## MgZrPdAg intermetallic (F4̄3m, No. 216)
GGA-PBEsol results
density of states within about 0.2 eV of the Fermi level: 0.775 states/eV per atom
mean Fermi velocity: 4.005 10⁵ m/s
shear modulus (Hill average): 34.37 GPa
Young's modulus (Hill average): 94.03 GPa
elastic constant C11: 148.4 GPa
elastic constant C12: 104.0 GPa

## OsTl₂ intermetallic (I4/mmm, No. 139)
GGA-PBEsol results
density of states within about 0.2 eV of the Fermi level: 0.993 states/eV per atom
mean Fermi velocity: 2.991 10⁵ m/s

## Ca2Co3Cu (R-3m), on the lattice of Ca2Co3Au
WC results
density of states within about 0.2 eV of the Fermi level: 0.810 states/eV per atom
spin polarisation near the Fermi level: -52.78 %
largest spin moment on one atom: 1.443 μB

## hafnium niobium carbide HfNbC₂ (R3̄m, No. 166), +1% biaxial strain in the (11-20) plane
HSEsol results
remark: doubtful: the average over energy may be far from the value at the Fermi level itself, and can even change the other way
density of states within about 0.2 eV of the Fermi level: 0.275 states/eV per atom

## hafnium zinc nitride Hf₂ZnN (P6₃/mmc, No. 194), at 4.5 GPa
r²SCAN results
density of states within about 0.2 eV of the Fermi level: 0.372 states/eV per atom

## vanadium tetraphosphide (C2/c, No. 15), -0.8% biaxial strain in the (100) plane
LDA results
density of states within about 0.2 eV of the Fermi level: 0.466 states/eV per atom
energy relative to the unstrained cell: 1.500 meV/atom
mean in-plane stress, positive in tension: -2.083 GPa

## W₂IrCo intermetallic (Pmmm, No. 47)
r2SCAN+rVV10 results
density of states within about 0.2 eV of the Fermi level: 0.505 states/eV per atom
mean Fermi velocity: 5.224 10⁵ m/s

## cesium cobalt phosphide CsCo₂P₂ (I4/mmm, No. 139), +1.6% uniaxial strain along [001], other dimensions held
r²SCAN results
density of states within about 0.2 eV of the Fermi level: 0.444 states/eV per atom
energy relative to the unstrained cell: 1.328 meV/atom
uniaxial stress, positive in tension: 1.345 GPa

## Nb₂MoZn intermetallic (P4/mmm, No. 123), -2.25% uniaxial strain along [110], other dimensions held
r²SCAN results
density of states within about 0.2 eV of the Fermi level: 0.437 states/eV per atom
energy relative to the unstrained cell: 8.235 meV/atom
uniaxial stress, positive in tension: -7.379 GPa

## Ti₂ZnSn intermetallic (I4/mmm, No. 139)
LDA results
density of states within about 0.2 eV of the Fermi level: 0.740 states/eV per atom
mean Fermi velocity: 3.369 10⁵ m/s

## tantalum titanium silicide TaTiSi (Fmmm, No. 69)
GGA-PBEsol results
density of states within about 0.2 eV of the Fermi level: 0.643 states/eV per atom
shear modulus (Hill average): 123.6 GPa
Young's modulus (Hill average): 304.1 GPa
Drude plasma energy (mean over directions): 3.728 eV
resistivity times mean free path, ρλ (mean over directions): 13.43 10⁻¹⁶ Ω m²
Poisson's ratio (Hill average): 0.231

## ordered Hf₀.₅Ti₀.₅Ta₂ (F4̄3m, No. 216)
GGA-PBEsol results
density of states within about 0.2 eV of the Fermi level: 2.232 states/eV per atom
elastic constant C11: 159.8 GPa
elastic constant C12: 164.9 GPa
elastic constant C44: 27.25 GPa
Drude plasma energy (mean over directions): 4.176 eV
resistivity times mean free path, ρλ (mean over directions): 7.107 10⁻¹⁶ Ω m²